r2SCAN ΔSCF on r2SCAN+rVV10 geometries run on α-cristobalite SiO2(101) with 4.9 single silanols per nm², C atom (bonded to 3 H and C) of intact adsorbed AlH3(NEtMe2), coverage 0.61 per nm² (remark: its lab check passed, but had no case like this) finished: binding energy E_b of the carbon 1s level with respect to the vacuum level of the surface without adsorbates (calibrated to one measured line) = 290.36 eV